Computed values

initially unterminated α-Al2O3(0001) carrying O-to-2 F replacements at 10.2 per nm², recoil ejection of AlF from the surface, kick along the outward normal to the group AlF as a whole with ligands that it shared with its neighbours, which has 1 Al-O, 3 Al-F and 1 F-Al bonds to the surface and whose Al lies 2.74 Å below the highest atom, 1.37 nm² cell at 0 K | r2SCAN | mean partial charge from Bader analysis on the aluminum attached to it before momentum transfer 2.54 e | mean partial charge from Bader analysis on the fluorine attached to it before momentum transfer -0.86 e | mean partial charge from Bader analysis on the oxygen attached to it before momentum transfer -1.63 e